Calculated properties

Dissolved Sn in Mo3Si (Pm-3n) (rich limits set by the pure elements or spontaneous vacancies, ignoring other compounds) was studied in RPBE on r2SCAN geometries (remark: the same calculation in r2SCAN missed its lab check; this route is in doubt), where its equilibrium activation energy for diffusion by the Mo vacancy mechanism, relative to its most stable site (Mo-rich limit) equals 6.36 eV and its activation energy for Mo-vacancy-mediated diffusion at equilibrium under Si-rich conditions, referenced to the most stable site equals 4.32 eV.
Cd impurity in Mo2C (#60) (chemical-potential range limited by precipitation of the pure elements or by vacancies forming spontaneously, without other compounds as competing phases) was studied in RPBE on r2SCAN geometries (remark: the same calculation in r2SCAN missed its lab check), where its equilibrium activation energy for diffusion by the Mo vacancy mechanism, relative to its most stable site (Mo-rich limit) equals 4.96 eV and its activation energy for Mo-vacancy-mediated diffusion at equilibrium under C-rich conditions, referenced to the most stable site equals 4.69 eV.